r²SCAN gives a (213̄1)-oriented surface of CaCdGe in P6̄2m an E_surf of 0.93 J/m².
r²SCAN gives a (100)-oriented surface of Ca₃AlN₃ in P2₁/c an E_surf of 1.03 J/m².
r²SCAN gives a (101̄0)-oriented surface of moissanite-6H (SiC) an E_surf of 3.59 J/m². As measured, SiC (hexagonal, P63mc) has a mean surface energy of 3 J/m².
r²SCAN predicts that a (100)-oriented surface of elpasolite-type K₂NaGaF₆ has an E_surf of 0.55 J/m².
r2SCAN+rVV10 gives a (134̄1)-oriented surface of GaC₃NH₁₂ in R3m an E_surf of 0.13 J/m².
r²SCAN gives a (303̄1)-oriented surface of BaPd₃Sn₂ in P6mm an E_surf of 0.76 J/m².
r²SCAN predicts that a (111)-oriented surface of La₂Pd₃Si in Pmm2 has an E_surf of 0.96 J/m².
r²SCAN predicts that a (110)-oriented surface of cubic Nb₃Sn has an E_surf of 2.11 J/m².
r²SCAN gives a (011̄2)-oriented surface of quartz-type BPO₄ in P3₁21 an E_surf of 1.09 J/m².
r²SCAN predicts that a (112̄0)-oriented surface of SrNi₂F₆ in P3̄1m has an E_surf of 0.74 J/m².
r2SCAN+rVV10 predicts that a (011̄8)-oriented surface of GdBiTe₃ in R3m has an E_surf of 0.50 J/m².
r2SCAN+rVV10 gives a (001)-oriented surface of Ag₃GeTe₄ in I4̄2m an E_surf of 0.42 J/m².
r²SCAN predicts that a (112̄)-oriented surface of BaCaCoN₂ in C2/m has an E_surf of 0.69 J/m².
r²SCAN gives a (100)-oriented surface of Ni₃Cu₅ in Cmmm an E_surf of 2.07 J/m².
r²SCAN predicts that the (100) surface of In2GaAs3 in I-4m2 has an E_surf of 0.60 J/m².
r²SCAN gives a (111)-oriented surface of Sr₂PrSbO₆ in Fm3̄m (remark: perhaps lowered by a distortion) an E_surf of 1.14 J/m².
r2SCAN+rVV10 predicts that a (010)-oriented surface of Sc₃SbTe₂ in Immm has an E_surf of 0.59 J/m².
r²SCAN predicts that a (202̄1)-oriented surface of Ta₂CuGa₃ in P6₃/mmc has an E_surf of 1.79 J/m².
r2SCAN+rVV10 gives a (100)-oriented surface of CdBeSe₂ in Pna2₁ an E_surf of 0.51 J/m².
r2SCAN+rVV10 gives a (211)-oriented surface of Pa₂Os in I4/mcm an E_surf of 1.91 J/m².
r2SCAN+rVV10 gives a (107)-oriented surface of BaCdBi₂ in I4/mmm an E_surf of 0.66 J/m².
r²SCAN predicts that the (001) surface of Fe4CoGe in P4/mmm has an E_surf of 1.31 J/m².
r²SCAN predicts that a (110)-oriented surface of W₂Mo₃Si₃ in Ibam has an E_surf of 2.43 J/m².
r2SCAN+rVV10 predicts that a (114)-oriented surface of CaGa₂SnAs₄ in I4̄2m has an E_surf of 0.63 J/m².